Relaxed structures from a DFT study of interstitial Ga near the interface of amorphous HfO2 on amorphous InGaZn4O7

They can include metastable forms and reference structures, such as a clean host or a free molecule. Learned potentials proposed many of the starting structures, and made any amorphous part.

A periodic cell (Ga23Hf80In22O314Zn88, charge +3), relaxed in HSE06:
527
Lattice="11 11 0 -11 11 0 0 0 26.5684" pbc="T T T"
O -6.607 8.644 0.032
O 4.45 8.593 0.053
O -0.069 18.15 0.513
O -0.031 7.077 0.557
O 2.991 17.465 0.612
O 2.924 6.463 0.67
In 1.393 2.397 0.915
O -4.188 8.964 0.854
O -1.249 9.486 0.895
O 9.718 9.959 0.949
In 1.453 13.572 0.853
O 6.766 8.953 0.996
Zn 0.16 10.814 1.042
Zn -3.623 7.101 1.094
Zn -3.685 18.08 1.116
O 1.941 10.012 1.249
O -4.781 5.537 1.307
O -4.852 16.531 1.312
Zn -8.044 8.365 1.386
Zn 2.874 8.368 1.397
O -9.031 9.98 1.402
Zn -5.068 12.8 1.395
O 1.244 4.396 1.463
In -2.984 10.511 1.547
O -5.794 10.974 1.473
O 5.3 11.024 1.475
Zn 5.856 12.895 1.502
O 1.289 15.542 1.455
In 7.85 10.516 1.773
Zn 4.446 16.959 1.933
Zn 4.41 6.014 1.985
Zn 3.371 11.114 2.034
O -0.124 12.61 2.016
Zn 0.26 21.413 2.065
O -0.151 1.495 2.169
Zn -0.82 7.895 2.189
Zn -7.595 11.097 2.17
Zn -0.821 18.624 2.198
O -3.161 12.441 2.257
O 7.765 12.485 2.342
O 2.646 12.893 2.447
Zn -5.386 9.177 2.457
O -8.391 12.84 2.521
Zn 5.481 9.131 2.581
O -5.595 14.201 2.594
O 5.35 14.338 2.626
O -2.085 4.103 2.749
Zn -4.061 4.402 2.738
O -2.119 15.14 2.726
Zn -4.098 15.358 2.708
O -2.562 7.232 2.787
O -6.671 7.813 2.776
Ga -1.699 13.38 2.772
O -2.57 18.227 2.76
Ga -1.716 2.341 2.883
O 4.178 7.799 2.856
Zn 1.466 5.166 3.184
Zn 1.485 16.208 3.22
O -3.909 9.973 3.55
O 3.446 5.415 3.611
O 3.455 16.489 3.623
O 0.122 6.506 3.667
O 6.963 9.959 3.686
Zn 0.99 12.861 3.712
In -7.256 14.216 3.739
O 0.125 17.552 3.656
O -0.401 20.369 3.711
Zn 0.99 1.9 3.813
In 3.702 14.253 3.774
O -0.725 9.181 3.918
O 3.967 10.566 3.907
O -6.966 10.561 4.002
In -1.949 5.712 4.159
In -2.044 16.738 4.172
Zn -2.771 8.673 4.42
Zn -5.179 11.237 4.4
Zn 5.692 11.292 4.43
O 1.704 14.568 4.421
O 1.739 3.564 4.455
O -1.038 12.886 4.498
Ga 3.765 18.155 4.477
O -1.056 1.873 4.61
Ga 3.582 7.033 4.631
O 2.178 8.369 4.574
O -3.972 15.905 4.631
O 2.29 19.363 4.601
O -3.905 4.889 4.658
Zn -0.867 10.952 4.725
Ga 0.488 19.017 4.721
Ga 0.399 7.956 4.784
Zn 10.203 10.95 4.844
Zn 7.974 8.864 4.864
O -5.993 13.079 5.05
Ga 2.736 10.051 5.124
O -9.678 11.326 5.142
O 1.296 11.34 5.081
O 4.981 13.102 5.06
Ga -8.198 10.063 5.206
Zn -4.649 14.372 5.513
Zn 6.353 14.385 5.529
O -2.703 7.208 5.677
O -5.901 7.426 5.678
O 5.05 7.434 5.667
O -2.781 18.213 5.705
Zn 1.052 4.722 5.925
O -0.948 4.981 5.891
Zn 0.989 15.688 5.942
O -1.009 15.983 5.857
Zn -4.46 6.157 6.126
O 8.848 10.33 6.081
O -2.083 10.437 6.128
Zn -1.451 14.069 6.096
Zn -4.542 17.138 6.131
Zn -1.432 3.097 6.177
O 2.41 6.119 6.256
O -4.959 10.871 6.377
O 6.002 10.865 6.389
O 2.253 17.043 6.437
O 0.014 18.985 6.475
O 0.093 7.934 6.586
Ga 1.204 1.391 6.689
Ga 1.186 12.36 6.653
O -3.238 13.44 6.743
O 7.765 13.418 6.745
Zn -5.609 9.006 6.779
Zn 5.292 8.996 6.8
O 3.299 9.566 6.849
Zn -6.316 12.306 6.786
Zn 4.669 12.336 6.811
O 0.492 3.038 6.946
O -7.619 9.576 6.9
Ga 7.678 11.517 6.949
O 0.435 13.993 6.923
O -5.657 15.522 6.913
O 5.337 15.524 6.913
Ga -3.298 11.528 6.959
In -1.538 6.592 7.347
In -1.555 17.587 7.338
Zn -0.802 9.575 7.373
O -8.142 12.158 7.438
O 2.847 12.167 7.422
Zn -0.729 20.57 7.426
Zn 3.693 5.302 7.525
Zn 3.67 16.281 7.519
Zn 1.977 7.66 7.574
Zn 1.909 18.57 7.639
O 0.014 0.381 7.675
O 0.143 11.29 7.721
O -3.383 5.549 7.991
O -3.383 16.541 7.996
O -4.649 8.355 8.381
O 6.332 8.353 8.36
In -4.422 14.67 8.442
Ga -8.318 10.456 8.477
Ga 2.661 10.482 8.469
O -5.753 13.03 8.514
O 5.25 13.034 8.53
In 6.556 14.69 8.459
O -0.324 5.589 8.748
O 7.719 11.256 8.744
Zn 0.644 14.9 8.729
O -0.312 16.597 8.721
O -1.596 19.387 8.744
O 1.378 20.131 8.733
Zn 0.644 3.911 8.753
O -1.598 8.401 8.752
O 1.48 9.097 8.841
O -3.296 11.277 8.763
O 2.612 4.162 8.918
O 3.49 6.905 8.859
O 2.606 15.144 8.945
O 3.476 17.917 8.909
Zn -7.682 13.36 9.216
Zn 3.318 13.359 9.244
Ga 0.23 0.934 9.438
Zn -6.356 8.358 9.493
Zn 4.631 8.363 9.498
Ga 0.252 11.93 9.453
In -4.251 6.474 9.636
O -6.816 10.249 9.623
O 4.193 10.26 9.591
Zn -5.26 11.545 9.633
Zn 5.743 11.539 9.637
In -4.263 17.465 9.628
O -0.306 2.603 9.83
In 7.715 9.344 9.795
In -3.282 9.36 9.809
O -8.975 11.752 9.822
O 2.051 11.779 9.846
O -0.306 13.599 9.816
O -5.651 15.908 10.041
O 5.361 15.91 10.046
In -0.05 8.951 10.294
In -0.046 19.958 10.325
O -0.876 10.875 10.385
O 10.113 10.875 10.376
Zn -2.744 12.367 10.441
Zn 8.262 12.369 10.425
O -3.637 14.136 10.412
O 7.371 14.135 10.411
In 3.306 5.522 10.469
Ga -0.721 5.937 10.481
In 3.31 16.512 10.481
Ga -0.714 16.937 10.459
O -2.566 6.126 10.891
O -4.931 7.997 10.88
O 6.075 8.002 10.865
O -2.562 17.127 10.875
O -6.937 13.086 11.042
O 0.552 18.132 11.038
O 0.527 7.139 11.07
O -4.094 10.988 11.098
O 6.926 10.983 11.087
O 4.088 13.086 11.061
Zn -5.437 14.352 11.367
Zn 5.578 14.353 11.382
O -2.062 8.873 11.49
In -7.676 10.986 11.544
In 3.323 10.989 11.539
O -2.053 19.865 11.481
Zn -2.567 4.276 11.643
Zn -2.565 15.277 11.635
O -0.57 4.565 11.723
O -0.569 15.569 11.706
Zn -0.229 2.634 11.787
Zn -0.225 13.638 11.776
O -9.409 9.795 11.911
O 1.59 9.82 11.936
O 3.708 6.942 12.045
O 2.311 4.609 12.094
O 2.305 15.605 12.099
O 3.72 17.905 12.099
Zn 2.052 7.972 12.167
Zn -1.571 10.627 12.239
Zn 9.403 10.628 12.233
Zn 2.067 18.951 12.171
O -1.913 12.608 12.29
O 9.083 12.608 12.287
Zn -8.248 13.676 12.413
Zn 2.757 13.676 12.416
Zn -2.701 18.391 12.542
Zn -2.701 7.401 12.556
Ga -5.832 7.956 12.587
Ga 5.163 7.962 12.575
O -6.298 9.741 12.597
O 4.711 9.75 12.577
Zn -4.632 10.783 12.945
Zn 6.366 10.793 12.934
O 1.024 1.834 12.991
O 1.025 12.844 12.981
Zn 0.561 5.454 13.084
Zn 0.569 16.441 13.076
O -5.856 15.01 13.173
O 5.15 15.016 13.18
O -4.457 7.038 13.437
O 6.538 7.031 13.415
O -7.279 11.948 13.46
O 3.72 11.945 13.468
O -2.814 4.108 13.569
Zn 3.486 5.099 13.64
O -2.815 15.104 13.561
Zn 3.492 16.117 13.638
Zn -9.966 10.874 13.701
Zn 1.04 10.876 13.696
O 1.388 7.129 13.773
O -4.459 12.617 13.784
O 6.54 12.619 13.778
O 1.384 18.126 13.773
O -1.451 6.668 13.887
O -0.803 9.983 13.883
Ga -2.732 13.273 13.854
Ga 8.265 13.278 13.851
O -1.456 17.663 13.879
O -0.801 20.985 13.869
Zn -4.507 5.093 13.982
Zn -4.508 16.088 13.967
Zn -0.259 8.133 14.327
O -3.843 9.596 14.296
O 7.158 9.596 14.277
Zn -0.263 19.128 14.315
O 2.961 3.203 14.42
O 2.963 14.208 14.418
Zn -6.929 10.267 14.616
Zn 4.069 10.269 14.608
O -0.068 15.268 14.638
O -0.063 4.274 14.652
O -6.491 8.214 14.741
O 4.509 8.207 14.711
Hf -6.188 13.231 14.683
Hf 4.81 13.236 14.683
O -8.826 9.744 14.897
O 2.178 9.735 14.895
Hf 1.14 2.699 14.996
Hf 1.141 13.696 14.991
O -1.714 12.526 15.186
O 9.288 12.529 15.176
Hf -1.719 5.269 15.349
Hf -1.724 16.255 15.334
O 3.099 5.763 15.445
Hf 2.567 7.72 15.408
Hf -2.267 10.335 15.378
Hf 8.73 10.338 15.362
Hf 2.568 18.721 15.412
Hf -4.493 7.849 15.531
Hf 6.502 7.843 15.51
O 3.097 16.767 15.455
O -3.731 5.899 15.621
O -10.04 11.878 15.636
O 0.962 11.866 15.61
O -3.737 16.894 15.608
O -6.231 11.692 16.027
O 4.775 11.691 16.024
O -5.885 14.773 16.042
O 5.112 14.776 16.042
O -2.534 8.35 16.114
O 0.632 18.959 16.143
O -2.538 19.347 16.091
O -2.797 3.776 16.249
O 0.636 7.954 16.154
O -2.808 14.767 16.242
O -0.762 10.004 16.627
O -3.47 11.461 16.567
O 7.541 11.459 16.565
O -0.772 21.005 16.614
O 1.844 3.304 16.827
O 1.836 14.304 16.817
Hf -9.709 10.27 16.863
Hf 1.298 10.27 16.856
O -5.61 6.562 17.022
O 5.378 6.553 17.007
O -5.131 9.1 17.026
O 5.867 9.09 17
Hf 3.393 4.63 17.115
O -1.184 6.028 17.142
Hf 3.39 15.621 17.117
O -1.191 17.02 17.127
O -8.119 8.746 17.197
O 2.892 8.755 17.185
Hf -2.27 13.066 17.221
Hf 8.742 13.074 17.209
Hf -4.406 4.712 17.371
Hf -4.411 15.705 17.358
Hf -0.931 19.034 17.423
Hf -0.917 8.043 17.453
Hf -5.162 11.064 17.676
Hf 5.846 11.051 17.662
O -0.74 14.495 18.046
O -0.741 3.498 18.071
O -9.063 11.656 18.121
O 1.943 11.674 18.084
Hf -6.527 7.925 18.177
Hf 4.465 7.918 18.164
O -0.85 1.025 18.294
O 2.973 6.211 18.322
O -0.861 12.027 18.311
O 7.246 13.834 18.326
O -3.756 13.859 18.333
O 2.991 17.2 18.342
Hf 0.919 2.284 18.511
Hf 0.911 13.274 18.513
O -6.118 15.248 18.499
O 4.888 15.239 18.497
O 0.318 9.38 18.645
O 0.301 20.374 18.624
O -3.322 5.816 18.762
O -3.316 16.827 18.76
O -2.254 8.658 18.92
O -2.261 19.633 18.901
O -6.309 9.881 18.974
O 4.734 9.852 18.973
O 7.479 11.24 19.026
O -3.518 11.27 19.027
O 2.316 3.777 19.236
Hf -1.445 5.088 19.18
O -5.918 12.48 19.227
O 5.099 12.452 19.226
O 2.327 14.757 19.211
Hf -1.427 16.065 19.169
O 0.333 17.828 19.339
O 0.31 6.837 19.357
Hf 9.355 10.585 19.534
Hf -1.644 10.593 19.575
O -5.379 7.42 19.832
O 5.601 7.363 19.81
Hf 1.859 5.669 20.066
Hf -6.818 14.209 20.082
Hf 4.181 14.182 20.067
Hf 1.868 16.633 20.074
Hf -3.353 18.567 20.195
Hf -3.34 7.641 20.258
Hf -3.795 12.969 20.312
Hf 7.201 12.954 20.294
Hf 1.054 19.706 20.324
O -2.368 3.62 20.376
Hf 1.059 8.757 20.366
O -2.334 14.602 20.372
O 0.638 1.977 20.527
O 0.641 12.954 20.526
O 2.744 7.557 20.638
O 2.402 10.285 20.608
Hf 4.362 10.927 20.572
Hf -6.65 10.961 20.579
O -0.066 4.641 20.745
O -8.595 10.216 20.738
O -0.041 15.639 20.711
O 2.749 18.526 20.661
O 8.985 12.104 20.823
O -1.989 6.389 20.906
O -2.025 12.095 20.863
O -2 17.353 20.904
O -0.119 21.311 21.017
O -0.121 10.318 21.063
O -5.111 14.388 21.115
O 5.899 14.404 21.089
O 3.595 5.015 21.175
O -7.697 12.639 21.193
O 3.355 12.629 21.205
O 3.549 15.903 21.208
O -2.649 9.497 21.297
O 8.379 9.465 21.279
O -4.844 11.508 21.441
Hf -0.987 2.719 21.537
O 6.165 11.48 21.455
Hf 4.676 7.325 21.639
Hf -0.976 13.695 21.558
Hf -6.31 7.399 21.663
O -6.231 9.43 21.883
O 4.746 9.375 21.887
Hf -9.447 11.692 21.86
Hf 1.606 11.7 21.879
O -0.001 18.921 22.004
O -4.259 7.919 22.138
O 6.734 7.884 22.088
O -0.05 7.976 22.079
O 1.397 5.924 22.311
O 1.424 16.877 22.323
Hf -0.753 5.874 22.419
Hf -0.767 16.846 22.415
Hf 6.687 9.921 22.603
Hf -4.329 9.987 22.648
O 7.813 13.511 22.64
O 5.727 5.843 22.667
O -5.352 5.883 22.677
O -3.146 13.513 22.675
Hf -1.092 20.813 22.78
O -0.183 1.193 22.941
Hf -1.077 9.874 22.875
O 1.719 14.148 22.939
Hf 6.506 15.108 22.908
O 1.78 3.274 23.027
O -0.155 12.108 22.97
Hf -4.468 15.021 22.973
Hf 3.002 4.727 23.13
O 1.636 9.723 23.055
Hf 2.929 15.572 23.123
O -0.736 3.892 23.219
O -0.69 14.914 23.179
O 1.27 20.723 23.208
O -2.744 5.507 23.366
O 3.548 7.169 23.361
O -7.413 7.474 23.388
O -2.722 16.448 23.431
Hf 1.569 18.669 23.429
Hf 1.533 7.711 23.455
O 8.299 10.874 23.471
O -2.704 10.881 23.556
O 4.646 14.441 23.641
O -6.395 14.472 23.647
O -2.098 19.165 23.682
O -2.154 8.29 23.822
O -8.699 11.927 23.828
O 2.394 11.959 23.848
Hf -3.92 18.019 24.036
Hf -3.86 7.097 24.108
O -5.297 11.639 24.287
O 6.194 8.908 24.447
O 5.784 11.629 24.359
O -0.03 17.688 24.442
Hf 0.547 2.511 24.455
O -0.027 6.701 24.476
O -4.881 8.915 24.464
Hf 7.631 12.533 24.456
Hf 0.533 13.428 24.506
Hf -3.243 12.496 24.637
O -0.184 9.656 24.777
O 2.48 16.705 24.785
Zn -1.899 4.296 24.875
O 2.46 5.576 24.909
Hf -6.976 12.881 24.861
Hf 4.065 12.879 24.919
O 7.244 14.593 24.917
Zn -1.857 15.111 24.862
O -0.567 20.85 24.944
O -3.835 14.552 24.971
Hf 1.885 10.408 25.085
O -1.456 13.11 25.117
O -1.51 1.851 25.213
O 5.601 6.115 25.241
Hf -9.201 10.419 25.155
O -5.378 6.14 25.267
O 2.177 8.368 25.271
O 1.998 19.373 25.316
Hf -7.065 7.163 25.425
Hf 3.873 7.09 25.487
Hf -1.176 18.966 25.526
O 2.428 13.942 25.605
O 2.297 2.806 25.665
O -0.132 4.074 25.73
Hf -1.119 8.078 25.652
O 0.03 15.123 25.716
O -7.37 11.021 25.772
O 3.746 11.013 25.793
O -2.759 6.918 25.896
O -2.838 18.008 25.896
Hf -5.415 10.211 26.013
O 0.63 0.848 26.081
Hf 5.659 10.124 26.059
Ga 9.728 11.213 26.063
O 0.836 11.914 26.056
O 7.667 11.192 26.2
Zn 5.978 15.421 26.243
O -3.689 11.388 26.301
Zn -5.108 15.385 26.256
Hf 1.06 5.569 26.411
O -5.953 13.614 26.386
O 5.193 13.627 26.388
Hf 1.13 16.668 26.361
